Simulation summary

Within DFT (PBEsol), barium monoferrite (BaFe2S4) in I4/m is found to have an atomic volume of 20.1 Å^3/atom.
Within BLYP, Ca3GaAsO3 in P63/mmc is found to have an atomic volume of 21.6 Å^3/atom.
Within r2SCAN meta-GGA, Si4C3Ge in P-43m (+1% biaxial strain in the (001) plane) is found to have an atomic volume of 12.8 Å^3/atom.
Li3MoO3F3 in R3 (at 6 GPa) was studied in r2SCAN meta-GGA, where its atomic volume equals 9.4 Å^3/atom.
WNi2Pt2 in C2/m was studied in HSE06 hybrid DFT, where its atomic volume equals 13.3 Å^3/atom.
Within r2SCAN meta-GGA, ZrAu2Al in P63/mmc is found to have an atomic volume of 18.5 Å^3/atom.
Within DFT (PBEsol), Mg2CuIn in Cmmm is found to have an atomic volume of 18.7 Å^3/atom.
Within HSEsol+SOC, Cd3Zn4O7 in R3m is found to have an atomic volume of 13.2 Å^3/atom.
Zr2Ti3VC6 in P4/mmm was studied in HSE06 hybrid DFT, where its atomic volume equals 10.8 Å^3/atom.
KNiF2Cl2 in P4/mmm was studied in r2SCAN-L, where its atomic volume equals 18.4 Å^3/atom.
FeIn3 in P42/mnm was studied in HISS (remark: doubtful: a missing or small moment may come from starting with too little spin, or none), where its atomic volume equals 20.3 Å^3/atom.
NbGa in P21/m was studied in AM05, where its atomic volume equals 16.3 Å^3/atom.
Ga7As4Sb3 in R3m (at 4 GPa) was studied in r2SCAN meta-GGA, where its atomic volume equals 23.9 Å^3/atom.
Within r2SCAN meta-GGA, AgTlSSe in I212121 is found to have an atomic volume of 27.4 Å^3/atom.
Within r2SCAN+D3(BJ), Hf2ZrSSe5 in Cm (-2% biaxial strain in the (001) plane) is found to have an atomic volume of 24.1 Å^3/atom.
NaLi2MoF6 in R-3 was studied in MACE-MPA-0 (machine-learned potential), where its atomic volume equals 13.0 Å^3/atom.